Calculated properties

Within DFT-PBEsol, Cl randomly substituted for Ni in nickel monoaluminide in Pm-3m (6.1 per 100 lattice sites, or 12% of the Ni sites) (remark: many defects may have changed form on relaxing) is found to have a typical dNN(Cl–Cl) of 2.88 Å, a typical distance d(Cl–Ni) to the closest Ni atom of 2.41 Å, a typical distance d(Cl–Al) to the closest Al atom of 2.35 Å, a typical dNN(Ni–Ni) of 2.76 Å, a typical distance d(Ni–Al) to the closest Al atom of 2.41 Å and a typical dNN(Al–Al) of 2.77 Å.
Within DFT-PBEsol, Cl randomly substituted for Al in copper dialuminide in I4/mcm (11.9 per 100 lattice sites, or 18% of the Al sites) (remark: the lattice partly rebuilt itself on relaxing; a cell changed shape, which a film might not allow) is found to have a typical dNN(Cl–Cl) of 3.03 Å, a typical distance d(Cl–Cu) to the closest Cu atom of 2.53 Å, a typical distance d(Cl–Al) to the closest Al atom of 2.36 Å, a typical dNN(Cu–Cu) of 2.46 Å, a typical distance d(Cu–Al) to the closest Al atom of 2.46 Å and a typical dNN(Al–Al) of 2.73 Å.